Computed values

gaseous W(CO)4(py) (name: tetracarbonyl(pyridine)tungsten) was studied in binary-encounter-Bethe (BEB) theory on Hartree-Fock orbitals with an ωB97M-V threshold (remark: not checked against measurements), where its total ionization cross section at an incident electron energy of 50 eV equals 25.3 Å², its total ionization cross section at an incident electron energy of 70 eV equals 27.5 Å², its total ionization cross section at an incident electron energy of 100 eV equals 27.4 Å², its total ionization cross section at an incident electron energy of 200 eV equals 22.6 Å², its total ionization cross section at an incident electron energy of 500 eV equals 13.7 Å² and its total ionization cross section at an incident electron energy of 1000 eV equals 8.40 Å².
Within r²SCAN-D4//ωB97X-D3(BJ), the product complex of the gas-phase abstraction Cu(dmap)2 + OH → Cu(CH3N(CH2)CH2CH(CH3)O)(dmap) + H2O (singlet; dmap: 1-dimethylamino-2-propoxide) (remark: not checked against measurements) is found to have an enthalpy minus the summed enthalpies of the isolated reactants, all at 298 K of -250.6 kJ mol⁻¹.
An O atom (bonded to 2 In, 1 Ga and 1 Zn; 3.38 Å from the defect) at an O vacancy with one H 2.6 Å away (charge -1; as H on metal; the missing O was bonded to 1 In, 1 Ga and 2 Zn; the metals nearest to the vacant site are Ga at 1.6 Å, In at 1.7 Å, Zn at 2.2 Å, Zn at 2.3 Å and Zn at 3.6 Å) in amorphous In-Ga-Zn-O (In:Ga:Zn = 2:1:1) was studied in DFT (r2SCAN) (remark: not checked against measurements; a learned potential made the glass; metals trap two of the electrons, and in HSE06 such forms are almost never as stable as charge +1; without the cell's charged background, about 0.2 eV higher per unit of positive charge; with the core hole its sign may differ), where its O 1s BE shift (initial state only) vs. mean O BE of the defect-free film equals 0.32 eV and its initial-state O 1s core-level binding energy shift relative to the same atom in the defect-free structure equals -0.05 eV.
An O atom (in a molecule with no bond to the surface; bonded to C and Si; accepting an H bond from O; one of 3 alike) of intact adsorbed SiPh(OMe)3 on hydroxyl-terminated α-Al2O3(0001) at a bridging OH coverage of 15.3 nm⁻² (coverage 0.73 per nm²) was studied in r²SCAN ΔSCF on r²SCAN+rVV10 geometries (remark: its lab check passed, but had no case like this), where its O 1s BE (vs. E_vac of the adsorbate-free surface, one-point calibration to experiment) equals 537.46 eV, its oxygen 1s core-electron binding energy shift (ΔCEBE) from the same level in the substrate equals 3.22 eV, its O 1s core-level shift excluding final-state screening, relative to the same line of the substrate equals 2.56 eV and its O 1s core-level shift from the substrate line (final-state part only) equals 0.66 eV.
A gold dopant on an arsenic site in As2Se3 (C2/m) (on the 4i site with 3 Se neighbours at a mean 2.47 Å, with the pure elements as reservoirs) was studied in rev-vdW-DF2 with HSE06 band edges (remark: a lower state may be missing; not checked against measurements), where its defect formation energy at mid-gap equals 1.09 eV and its energetically most favorable charge state, Fermi level halfway between VBM and CBM equals -2 e.
A surface Hf atom (bonded to 4 F and O, and to 2 N of the adsorbate; 0.3 Å above the adsorbate-free surface's top heavy atom) beside intact adsorbed Sn(NMe2)4 on F-terminated m-HfO2(-111) (18.3 F nm⁻²) (coverage 0.76 per nm²) was studied in r²SCAN on r²SCAN+rVV10 geometries (remark: the surface is metastable, as it has a lower form; a bond of the surface opens), where its ground-state partial charge on Hf from Bader analysis equals 2.68 e.
Al(Me-amd)Cl adsorbed on Al/Cu-terminated η2-CuAl(001) (axes b < c < a) (Me-amd: N,N'-dimethylacetamidinate) was studied in rev-vdW-DF2 (remark: this method missed its lab check), where its ΔE_f (vs. Al(s), CH4(g), NH3(g), HCl(g), H2(g)) equals 0.12 eV.
Within r²SCAN + T-matrix and Boltzmann transport, a rhodium dopant on a carbon site in 4H-SiC (P63mc) (4H polytype, quasi-cubic (k) C site, charge -1, Rh relaxed off the site, no free-carrier scattering, 1e20 defects/cm³, averaged over directions) (remark: this method missed its lab check on dopants that give free carriers; the defect's scattering is probably a little low) is found to have a lattice thermal conductivity at 300 K with a boundary scattering length of 20 nm of 22.9 W/m·K, a lattice thermal conductivity at 300 K with a boundary scattering length of 100 nm of 44.0 W/m·K and a lattice thermal conductivity at 300 K with a boundary scattering length of 1000 nm of 68.6 W/m·K.
A Ga atom (neighbours O at 1.83, 1.84 and 1.88 Å; H at 1.60 Å; nearest metal Ga at 3.10 Å; 1.6 Å from the defect) at an O vacancy holding one H (charge 0; as H on metal; the missing O was bonded to 2 In and 2 Ga; nearest metals Ga at 1.9 Å, Ga at 2.1 Å, In at 2.2 Å, In at 2.6 Å and Ga at 3.4 Å) in a-InGaO (In:Ga = 2:1) was studied in HSE06 on r²SCAN geometries (remark: not checked against measurements; a learned potential made the glass; the structure isn't a minimum in HSE06; it may ionize in a larger cell; this method's Ga and In couplings were 30 to 70% too small in two measured radicals; the isotropic part lacks core polarization; this form is never the stable one in HSE06), where its a_iso for ⁶⁹Ga equals 343 MHz, its ⁶⁹Ga hyperfine tensor eigenvalue closest to zero equals 328 MHz, its principal value of A(⁶⁹Ga) with the second-largest magnitude equals 329 MHz and its largest-magnitude ⁶⁹Ga A-tensor principal component equals 373 MHz.
Cu replacing Ti at the Σ5 [001] tilt boundary with symmetric (310) boundary planes in NaCl-structure TiN (substituting on the most open Ti site, one solute atom per 0.57 nm²) was studied in DFT (r2SCAN) (remark: not checked against measurements), where its solute segregation energy, referenced to a substitutional site in bulk TiN (negative values favour segregation) equals -0.92 eV.
an NbOI2-type monolayer of NbOClI (Cl and I on alternate bridges, with the metals paired across Cl) (relaxed from a polar start) was studied in r²SCAN+rVV10 (remark: not checked against measurements), where its cell length along the metal-oxygen chain axis equals 3.876 angstrom, its halogen-bridged lattice constant equals 7.177 angstrom, its geometric thickness (between the outermost planes of atomic centers) equals 3.92 angstrom, its metal dimerization, long minus short metal-metal distance across the halogen bridges equals 1.310 angstrom, its in-plane 2D polarization equals 119 pC/m and its metal-ion effective charge averaged over its polar off-centering equals 9.8 e.
Within B3LYP-D4/C-PCM, the third transition state in the aqueous cleavage of the Ge-N bond of GeF3-NHGe(OH)3 (a cluster model of the oxidised surface of a nitride of Ge) by HF (3 further explicit waters, etchant at 1 mol/L, associative path; at this point: 2 H transfers) is found to have a Ge–N(leaving group) distance of 1.933 angstrom and a modulus of the imaginary frequency ω_i of 470 cm-1.
Within B3LYP-D4/C-PCM with no outer waters, [VO(C2H3O2)(H2O)4]⁺(aq) (distorted octahedral, doublet, ligand bound by 1 carboxyl O; ligand, in any protonation state: acetate) is found to have a length of the O–H bond to the most positive H atom of 0.972 angstrom, a vibrational ZPE of 404.4 kJ mol⁻¹ and a ligancy of V of 6.
An O atom (bonded to 3 Ga and 1 Zn at 1.87 to 2.49 Å) in a-GaZnO (Ga:Zn = 5:1) (defect-free, quenched sample 8) was studied in HSE06 on r²SCAN geometries (remark: such values missed their lab check; a learned potential made the glass), where its ¹⁷O quadrupolar coupling constant C_Q equals 4.08 MHz.
An O atom (neighbours Zn at 1.96 Å (which has 4 O), In at 2.10 Å (6 O), In at 2.22 Å (5 O); 2.36 Å from the defect) at an O vacancy with one H 4.4 Å away (charge -1; as H on metal; the missing O was bonded to 2 In and 2 Zn; the metals nearest to the vacant site are In at 1.8 Å, In at 2.0 Å, Zn at 2.2 Å, Zn at 3.2 Å and In at 3.5 Å) in a-InZnO (In:Zn = 2:1) was studied in DFT (r2SCAN) (remark: such values missed their lab check; a learned potential made the glass; the structure isn't a minimum in HSE06; it may ionize in a larger cell; metals trap two of the electrons, and in HSE06 such forms are almost never as stable as charge +1), where its ¹⁷O quadrupolar coupling constant C_Q equals 4.82 MHz and its η_Q equals 0.51.
a shorted capacitor of wurtzite Al0.86Sc0.14N (0001) between MoSi2(110) electrodes (8 cation planes thick, ordered alloy with zigzag chains of the rarer cation, tetragonal MoSi2 strained to fit the film, abrupt single-domain model, at the interface that the polarization points toward) was studied in r²SCAN+rVV10 (remark: not checked against measurements; the electrode is strained by up to 7.5%; an electrode reconstructed), where its distance between the film's outermost cation plane and the first electrode plane equals 2.49 angstrom, its intralayer buckling of the electrode's 1st layer equals 0.30 angstrom, its Q_Bader/A of the electrode's nearer half equals -4.64 e/nm², its mean Bader charge on the outermost nitrogen atoms of the film equals -2.31 e and its maximum protrusion of film nitrogen beyond the film's outermost cations equals -0.43 angstrom.
Within DFT-PBEsol, anatase TiO2 with 1 Al for Ti and 1 P for Ti in 16 formula units (lowest arrangement found, stress-free, space group P1, the ideal anatase cell's axes a ≤ b) (remark: the same calculation in r2SCAN+rVV10 missed its lab check; the cell is polar, so this may be a frozen ferroelectric's response) is found to have a relative weight of the soft mode in the phonon part of the permittivity (E ∥ a) of 0.16 and a fractional soft-mode contribution to ε_ion along c of 0.27.
Within rev-vdW-DF2, Co(iPr-dad)2 adsorbed on Co/Si-terminated CoSi2(110) (iPr-dad: 1,4-diisopropyl-1,4-diazabutadiene) is found to have a change in zero-point energy upon adsorption of 0.03 eV, a net charge of the adsorbed species by Bader analysis of 0.15 e, a work function change upon adsorption at one adsorbate per 1.62 nm² of -1.33 eV and a harmonic ν_max of the adsorbate of 3088 cm-1.
the reaction Al(CH3)3Cl* + RuCl(CO)3* → Ru(CH3)Cl(CO)3* + Al(CH3)2Cl* on Al/Ru-terminated RuAl(110) was studied in harmonic transition-state theory on r²SCAN+rVV10//rev-vdW-DF2 (remark: the same calculation in rev-vdW-DF2 missed its lab check on barriers; the barrier may be far too high, as the path may not begin at the reactant's lowest pose; only an estimate, as no saddle converged; the slab's lower magnetic state isn't used), where its log₁₀(k_1/s⁻¹), forward step, per site with θ = 1 for each adsorbed reactant, T = 200 °C equals -2.7, its log₁₀(k_1/s⁻¹), forward step, per site with θ = 1 for each adsorbed reactant, T = 300 °C equals 0.2, its log₁₀(k_1/s⁻¹), forward step, per site with θ = 1 for each adsorbed reactant, T = 400 °C equals 2.2 and its log10 of the backward rate constant in site⁻¹ s⁻¹ at 300 °C and unit coverages equals -8.7.
a single Fe adatom at a B step (with a triangular microfacet) of Ru(0001) was studied in r²SCAN+rVV10 (remark: this method missed its lab check on barriers; the program warned about an electronic state; the slab's magnetism may be an artefact), where its energy barrier for adatom hops across the upper terrace equals 0.244 eV, its E_d for hopping along the lower side of the step edge equals 0.571 eV, its descent saddle-point energy for the hop mechanism, relative to the upper-edge adsorption site equals 0.792 eV, its saddle-point energy for hopping down the step relative to the terrace-diffusion saddle point equals 0.702 eV, its exchange barrier for interlayer transport down the step, measured from the upper-edge site equals 0.785 eV and its ΔE_ES for the exchange mechanism, E_TS(descent) − E_TS(terrace) equals 0.695 eV.
The reaction Zr* + 4 F* + 3 HCOOH(g) → ZrF(HCOO)3(g) + 3 HF(g) at the added Zr atom (originally bonded to 6 F) on β-ZrF4(100) with one added ZrF4 unit (1.54 nm² cell) was studied in rev-vdW-DF2//r²SCAN+rVV10 (remark: r2SCAN+rVV10 missed its lab check on which materials etch), where its ΔE_overall per atom removed equals 2.06 eV.
Within HISS, a gallium–vacancy defect pair (Ga_Zn–V_In) in InGaZnO4 (indium gallium zinc oxide) (P2/m) (with its cations ordered, on the In site with 6 O neighbours at a mean 2.19 Å, net spin 2 μB at charge 0 and 1 μB at charge -1) (remark: one charge is never the lowest (negative U); the same atoms are lower as another defect; from an extrapolated curve; such barriers missed their lab check, and real ones can be far lower) is found to have a ΔE_b for electron capture, q = 0 (classical, from potential energy curves along the configuration coordinate) of 0.22 eV.
Within r²SCAN-D4/SMD//B3LYP-D4 with 12 explicit outer waters, the formation of [Ru(C4H3O6)(OH)(H2O)2] from [Ru(OH)4(H2O)2] and C4H6O6 in aqueous solution with release of 3 H2O (ligand, in any protonation state: L-tartrate) (remark: not checked against measurements, and ωB97M-V/SMD's mean absolute error on binding constants is 2.5 log units) is found to have a log K at 25 °C of 7.5.
The etch step *Zn + *SH + HCl(g) → *Zn-Cl + H2S(g) (HCl turning SH into H2S; once the site has reacted with 1 HCl) on bare cubic zinc-blende ZnS(110) (1.22 nm² cell) was studied in rev-vdW-DF2//r²SCAN+rVV10 (remark: not checked against measurements; the product is barely a minimum), where its ΔE from separated reactants to adsorbed products, prior to desorption equals 0.16 eV.